Calculated properties

According to r2SCAN + a Boltzmann size-effect model, L10 PtZn (P4/mmm) ((111) top surface, current along [1-10], single crystal with fully diffuse surfaces) (remark: not checked against measurements; its bulk resistivity comes from a calculation that missed its lab check) has a square-wire resistivity at 295 K (5 nm wide) of 30.9 μΩ cm, a square-wire resistivity at 295 K (10 nm wide) of 17.3 μΩ cm and a square-wire resistivity at 295 K (20 nm wide) of 10.4 μΩ cm. At the r2SCAN + a Boltzmann size-effect model level, Ca$_{2}$MgPt$_{2}$ (Immm, #71) (monocrystalline with (001) top facet, current flow along [100], zero surface specularity) (remark: not checked against measurements; its bulk resistivity comes from a calculation that missed its lab check) shows a square-wire resistivity at 295 K (5 nm wide) of 29.0 μΩ cm, a square-wire resistivity at 295 K (10 nm wide) of 18.5 μΩ cm and a square-wire resistivity at 295 K (20 nm wide) of 13.1 μΩ cm. At the r2SCAN + a Boltzmann size-effect model level, CaAg$_{2}$Ge$_{2}$ (I4/mmm, #139) (monocrystalline with (101) top facet, current flow in the plane of that facet and normal to [010], zero surface specularity) (remark: not checked against measurements; its bulk resistivity comes from a calculation that missed its lab check) shows a square-wire resistivity at 295 K (5 nm wide) of 30.2 μΩ cm, a square-wire resistivity at 295 K (10 nm wide) of 19.8 μΩ cm and a square-wire resistivity at 295 K (20 nm wide) of 14.4 μΩ cm. At the r2SCAN + a Boltzmann size-effect model level, Li$_{2}$PtIn (F$\bar{4}$3m, #216) (monocrystalline with (001) top facet, current flow along [110], zero surface specularity) (remark: not checked against measurements; its bulk resistivity comes from a calculation that missed its lab check) shows a square-wire resistivity at 295 K (5 nm wide) of 27.2 μΩ cm, a square-wire resistivity at 295 K (10 nm wide) of 17.8 μΩ cm and a square-wire resistivity at 295 K (20 nm wide) of 13.1 μΩ cm.